1. Rh3PdB2 [C2/m]: r2SCAN L* (CIELAB colour) 80, a* 2, b* (CIELAB color) 7, CIELAB chroma C* 7
2. Hf4ZnC2P [P-6m2]: r2SCAN L* (CIELAB colour) 67, a* -5, b* (CIELAB color) -4, CIELAB chroma C* 7